Simulation summary

Compound  Space group  Case  Functional  Remark  Result
amorphous Si3N4 surface with 4.3 NH2 nm⁻² and 4.3 NH nm⁻²  -  reaction N-H* + Hf(NMe2)4 → N-Hf(NMe2)3* + HNMe2 (Hf(NMe2)4 = tetrakis(dimethylamido)hafnium) at a full inhibitor layer of 2,2,6,6-tetramethyl-3,5-heptanedione (enol) (bound by Hthd + NH2* → C11H19O2* + NH3; 1.7 per nm²), 1.16 nm² cell  rev-vdW-DF2//r²SCAN+rVV10  not checked against measurements; from a constrained structure, not a true saddle; its edge-sharing tetrahedra may be unusually reactive; one patch of a glass that a learned potential made; the slab has a lower form  transition-state energy (relative to the separated reactants) 5.83 eV; activation barrier (from the adsorbed state) 6.42 eV; shift of the transition-state energy by the inhibitor (inhibited less uninhibited surface, each at its best site) 6.46 eV
magnesia  Fm-3m, cubic  in shear on (111) along [-1-12], other stresses relaxed  DFT-r2SCAN  -  volume change (at 1.4% shear strain) 0.0 %; volume change (at 3.5% shear strain) 0.2 %; volume change (at 7% shear strain) 0.6 %; volume change (at 10.5% shear strain) 1.4 %; volume change (at 14% shear strain) 2.4 %
t-hafnia  -  O-site H (HO)  DD-RSH-CAM  this charge state isn't settled  distance from the H atom to its nearest neighbour, Hf (charge -5) 1.93 Å; displacement of the H atom from the lattice site (charge -5) 1.24 Å
La2Pd2Pb  P4/mbm, tetragonal  r2SCAN structure  r²SCAN + SOC  -  mean Fermi velocity 4.75 ×10⁵ m/s
AlI3* ⟶ AlI2* + I* at the Al-terminated (110) facet of γ-phase TiAl  -  -  harmonic transition-state theory on RPBE//rev-vdW-DF2  it probably has a faster way to split; no saddle was found on the path; a reactant or product has no intact minimum  log10 of the backward rate constant in s⁻¹ (300 °C, per site at unit coverages) 11.8
CH3N(C)CH2CNCH3(ads) → CH3N(C)CH2CNCH2(ads) + H(ads) on the Co(0001) surface  -  -  optB88-vdW//rev-vdW-DF2  not checked against measurements  reaction energy (each species adsorbed separately) 0.47 eV
clean (110) surface of molybdenum  -  C atom (in CH3; bonded to 3 H, and to 3 Mo of the surface) of the adsorbed product of the step NMe2* → NMe* + CH3* (earlier: NMe2 is adsorbed alone), coverage 0.89 per nm²  r²SCAN ΔSCF on r²SCAN+rVV10 geometries  not checked against measurements; the product may have lower forms  core-level C 1s binding-energy shift (relative to C bonded to 3 H and N in gaseous HNMe2, after adding the adsorbate-free surface's work function) -2.53 eV; initial-state part of the C 1s shift (relative to C bonded to 3 H and N in gaseous HNMe2, after adding the adsorbate-free surface's work function) 1.23 eV; final-state (screening) part of the C 1s shift (relative to C bonded to 3 H and N in gaseous HNMe2, after adding the adsorbate-free surface's work function) -3.76 eV
amorphous In-Ga-Zn oxide (In:Ga:Zn = 1:2:1)  -  O atom (neighbours Ga at 1.83 Å (which has 5 O), Ga at 1.88 Å (4 O), In at 2.14 Å (6 O); 2.69 Å from the defect) at interstitial H (charge -1; as H on metal; nearest metals Zn at 1.7 Å, Ga at 1.9 Å, Zn at 2.6 Å, Ga at 2.9 Å and In at 3.0 Å)  r²SCAN ΔSCF  not checked against measurements; a learned potential made the glass; usually not the lowest form at this charge; includes a lasting rearrangement of the glass; without the cell's charged background, about 0.2 eV higher per unit of positive charge  core-level O 1s binding-energy shift (relative to its element's mean in the defect-free film) -0.81 eV
gaseous Bi(NMe2)3⁻  -  doublet, anion of: tris(dimethylamido)bismuth  ωB97X-D3(BJ)  -  zero-point energy 6.552 eV
amorphous In-Ga-Zn oxide (In:Ga:Zn = 1:3:2)  -  O atom (bonded to 1 In and 2 Ga; 3.49 Å from the defect) at an O vacancy (charge +2; the missing O was bonded to 1 In and 2 Ga; nearest metals Ga at 2.2 Å, In at 2.6 Å, Ga at 3.0 Å, Zn at 3.4 Å and In at 3.5 Å)  LAK on r²SCAN geometries  such values missed their lab check; a learned potential made the glass; includes a lasting rearrangement of the glass  quadrupole coupling C_Q of ¹⁷O 5.15 MHz
InGaZnO4 (amorphous)  -  In atom (neighbours O at 2.13, 2.13, 2.21, 2.21 and 2.26 Å; nearest metal Zn at 3.11 Å; 4.39 Å from the defect) at an O vacancy holding two H (charge +1; as H2; the missing O was bonded to 2 In and 1 Ga; nearest metals In at 2.1 Å, Ga at 2.3 Å, In at 3.0 Å, Ga at 3.7 Å and Ga at 3.8 Å)  DFT-r2SCAN  a learned potential made the glass; it may ionize in a larger cell; this form is never the stable one in HSE06  net s spin on the atom (in its PAW sphere) 0.004 electrons; net p spin on the atom (in its PAW sphere) 0.000 electrons; net d spin on the atom (in its PAW sphere) 0.000 electrons
initially bare Pt(111), after adsorbing 22.5 O per nm²  -  reaction 1/2 O2(g) → O(surface), 0.80 nm² cell  rev-vdW-DF2//r²SCAN+rVV10  r2SCAN+rVV10 missed its lab check; a rebuilt layer, which a real surface needn't reach; r2SCAN+rVV10's magnetism here may be an artefact  mean reaction energy (from zero up to this coverage) -0.81 eV; mean reaction energy (from 15.0 per nm² up to this coverage) -0.71 eV
SnF4(001) slab  -  ligand transfer F* + BCl3 → Cl* + BFCl2, which hands Cl to a top Sn atom (originally bonded to 6 F), 1.65 nm² cell  RPBE//r²SCAN+rVV10  r2SCAN+rVV10 missed its lab check on barriers  activation barrier (from the adsorbed state) 0.94 eV; transition-state energy (relative to the separated reactants) 1.26 eV; reverse barrier (from the adsorbed products) 1.75 eV; overall barrier (largest rise from any state to a later one, desorption included) 1.26 eV
amorphous SiO2 with 4.1 OH per nm²  -  reaction [C4H9O3P]H* + HfCl4 → [C4H9O3P]HfCl3* + HCl at a full inhibitor layer of butylphosphonic acid (bound by BuPO3H2 + OH* → PC4H10O3* + H2O; 3.4 per nm²), 1.45 nm² cell  HSE06-D3(BJ)//r²SCAN+rVV10  not checked against measurements; an unconfirmed saddle; one patch of a glass that a learned potential made; the slab has a lower form  transition-state energy (relative to the separated reactants) -1.09 eV; activation barrier (from the adsorbed state) 0.93 eV
Si(100)-(2×1) passivated with one H per dimer atom (two per dimer)  -  etch step F2(g) → F (on a further Si and a further Si) + F (on the site's own Si), with the surface's Si-Si parted (the first reaction of F2 near the Si-Si dimer bond of (*Ge)2(*SiH)SiH; Ge in place of two of the site's Si neighbours), 1.18 nm² cell  RPBE//r²SCAN+rVV10  not checked against measurements  reaction energy (from the separated reactants to the product) -5.21 eV
amorphous In-Ga-Zn oxide (In:Ga:Zn = 4:2:3)  -  O atom (neighbours Zn at 1.94 Å (which has 4 O), Ga at 2.06 Å (5 O), Zn at 2.12 Å (5 O), In at 2.30 Å (5 O); 3.25 Å from the defect) at an O vacancy (charge 0; the missing O was bonded to 3 In and 1 Zn; nearest metals In at 1.8 Å, Zn at 1.8 Å, In at 2.5 Å, In at 3.1 Å and Zn at 3.6 Å), 1 eV broadening, energy scale calibrated to ZnO's measured peak  r²SCAN with half a core hole  not checked against measurements; a learned potential made the glass  peak cross-section of the O K-edge absorption (1st of 2 peaks) 1.26 Mb; peak cross-section of the O K-edge absorption (2nd of 2 peaks) 0.62 Mb